beta-chromium phosphate, +1.5% biaxial strain in the (001) plane; PBE0 (remark: not the ground state); calculated band-gap energy 4.29 eV